Simulation summary

Formula & Symmetry & Case & Theory & Remark & Result \\
\hline
Li2CsCl2I & P2_1/m & - & r2SCAN & - & calculated bandgap 5.47 eV \\
platinum lead fluoride (PtPbF6) & R-3 & - & LDA & - & calculated Eg (direct) 2.377 eV \\
ordered Hf0.5Zr0.5RuSn & P-4m2 & - & HSE06 & - & calculated bandgap 0.00 eV \\
titanium oxide (TiO3) & R-3m & - & MS-PBEl & doubtful: the run may have ended in a false, metastable or unconverged electronic or spin state & net spin moment 0.00 μ_B/atom \\
beryllium sulfide (BeS) & P4_2/mnm & (001) in-plane biaxial strain of +1.5% & PET-MAD-S 1.6 (machine-learned potential) & - & ΔE vs. the undeformed cell 3.648 meV per atom; average in-plane stress (σxx + σyy)/2 (tensile > 0) 2.563 GPa \\
Nb4CN & Cmmm & - & HSE06 & - & formation enthalpy -0.76 eV atom⁻¹ \\
HP1-silicon disulfide & - & at 2 GPa & PET-OMAD-S+D3(BJ) (machine-learned potential) & - & lowest ω_opt(Γ) (< 0 if imaginary) 102.0 1/cm \\
ordered BeTe0.5S0.5 & P2/m & - & PBEsol+D3(BJ) & - & directionally averaged hole effective mass (harmonic mean) 0.356 mₑ; GH 24.68 GPa; isotropic Young's modulus in the Voigt–Reuss–Hill (VRH) scheme 61.90 GPa; highest phonon frequency at q = 0 for the cell used in the calculation 622.2 1/cm; mixing enthalpy with respect to R-3m BeTe and R-3m BeS 33.42 meV per atom; VRH Poisson's ratio 0.254 \\
titanium indium nitride (Ti6In2N) & P4/mmm & - & HSE06 & - & D(E) averaged from about 0.2 eV below to about 0.2 eV above EF 0.786 states/eV per atom \\
ordered In0.8Ga0.2P0.2As0.8 & Imm2 & -1.6% uniaxial deformation along [010] & BEEF-vdW & - & volume 28.0 Å3/atom \\
ordered CsSi0.5Ge0.5H3 & Pm & - & PBEsol & - & bulk modulus 11 GPa \\
titanium molybdenum aluminum nitride (Ti2MoAlN2) & Imm2 & at 4 GPa & PET-MAD-S 1.6 (machine-learned potential) & without LO-TO splitting & highest-frequency Γ mode without LO–TO splitting 701 1/cm \\
Zn4Mg2SSe2Te3 & Pm & - & HSE06 & - & calculated bandgap 2.05 eV \\
beryllium magnesium cadmium telluride (BeMgCd2Te4) & P-42m & (001) in-plane biaxial strain of +1.6% & PBEsol & - & ΔE vs. the undeformed cell 2.319 meV per atom; average in-plane stress (σxx + σyy)/2 (tensile > 0) 0.751 GPa \\
nickel aluminum arsenide (NiAlAs) & F-43m & - & SCAN & - & formation enthalpy -0.52 eV atom⁻¹ \\
InAl4BP6 & P3m1 & - & HLE17 & - & electron effective mass 0.17 mₑ \\
SnTe2 & P-3m1 & - & LDA & - & lowest ω_opt(Γ) (< 0 if imaginary) 109.0 1/cm \\
titanium rhodium bismuth arsenide (Ti2Rh2BiAs) & P-4m2 & - & PET-OMAD-S (machine-learned potential) & - & GH 54.58 GPa; isotropic Young's modulus in the Voigt–Reuss–Hill (VRH) scheme 145.9 GPa; C11 231.5 GPa; C12 101.0 GPa; C13 115.5 GPa; C33 215.9 GPa \\
In2LiAsTe2 & I-4m2 & - & r2SCAN+D4 & - & volume 31.0 Å3/atom \\
Ga4AlP4Sb & Imm2 & - & PBEsol & - & volume 21.7 Å3/atom \\
lanthanum gold sulfide (La3AuS6) & P-1 & - & r2SCAN & - & volume 26.0 Å3/atom \\
Ba-Hg-In compound BaHgIn3 & I-4m2 & - & r2SCAN & - & C33 64.05 GPa; C44 10.19 GPa; VRH Poisson's ratio 0.357; polycrystalline longitudinal sound velocity 2.720 km s⁻¹; transverse elastic wave velocity in the polycrystal 1.281 km s⁻¹; Debye characteristic temperature from elastic data 138.6 K \\
Na4OCl2 & I4/mmm & - & LDA & doubtful & directionally averaged hole effective mass (harmonic mean) 2.248 mₑ \\
AuS2Cl & C222_1 & - & r2SCAN+rVV10 & - & calculated bandgap 1.17 eV \\